First-principles data

Ag2FeSn3Se8 [R-3m] was studied in r²SCAN, where its compression modulus equals 59 GPa. Ba8Bi4O3 [I4/mmm] was studied in r2SCAN+rVV10, where its compression modulus equals 34 GPa.